Computed values

tetragonal AgCu$_5$ in P4/mmm, No. 123, +1.5% uniaxial strain along [110]
functional: WC
cell volume per atom: 12 Å³/atom

rhombohedral CaIrCuZn in R3m, No. 160
functional: DFT-PBEsol
incompressibility: 70 GPa

tetragonal LaNbGe in P4/nmm, No. 129
functional: PET-OMat-S (machine-learned potential)
min. optical phonon freq. at Γ (imag. as negative): 76.31 cm-1

tetragonal Y$_3$PdZn$_2$ in P4/mmm, No. 123
functional: DFT-r2SCAN
cell volume per atom: 22 Å³/atom

monoclinic La$_6$As$_3$PSe$_2$ in C2, No. 5
functional: optB88-vdW
mean density of states in a window of roughly ±0.4 eV centred on E$_F$: 0.377 states/eV per atom

monoclinic HfSn$_2$S$_4$Se$_2$ in Cm, No. 8
functional: HSE06+D3(BJ)
cell volume per atom: 23 Å³/atom

cubic Rb$_2$NaInCl$_6$ in Fm-3m, No. 225
functional: G0W0+BSE
median optical transition energy E$_{med}$: 10.70 eV

rhombohedral TaMo$_2$N$_3$ in R32, No. 155
functional: DFT-PBEsol
v$_L$ (polycrystal): 7.515 km s⁻¹
transverse sound velocity v$_t$ of the polycrystalline aggregate: 4.218 km s⁻¹
Θ$_D$ (elastic): 645.4 K

RbKAu2SeS in Amm2, +0.5% biaxial strain in the (001) plane
functional: DFT-HSE06
computed minimum direct band gap: 3.103 eV

monoclinic CsNaMgO$_2$ in C2/c, No. 15
functional: DFT-PBEsol
cell volume per atom: 17 Å³/atom

triclinic Al$_4$S$_4$BrClI$_2$ in P1, No. 1
functional: SG4
electron effective mass m*: 0.55 m_e

tetragonal Ga$_2$SiS in I-42d, No. 122
functional: DFT-PBEsol
Hill-averaged shear modulus G$_H$: 35.57 GPa
Young's modulus E in the Hill approximation: 91.03 GPa
elastic tensor component C$_{11}$: 98.93 GPa
elastic tensor component C$_{12}$: 56.47 GPa
elastic tensor component C$_{13}$: 51.22 GPa

rhombohedral Sr$_2$AsCl in R-3m, No. 166
functional: PBEsol+D3
incompressibility: 33 GPa

orthorhombic ScZrZn$_2$ in Amm2, No. 38
functional: PET-OMAD-S (machine-learned potential)
incompressibility: 86 GPa

tetragonal YCo$_2$BSi in I4mm, No. 107
functional: SevenNet-l3i5 (machine-learned potential)
Hill-averaged shear modulus G$_H$: 66.37 GPa
Young's modulus E in the Hill approximation: 170.7 GPa
elastic tensor component C$_{11}$: 254.4 GPa
elastic tensor component C$_{12}$: 108.5 GPa
elastic tensor component C$_{13}$: 100.6 GPa
elastic tensor component C$_{33}$: 136.7 GPa

trigonal PtAuIn$_2$ in P-3m1, No. 164
functional: PET-OMat-S (machine-learned potential)
remark: without LO-TO splitting
highest-frequency Γ mode without LO–TO splitting: 159 cm-1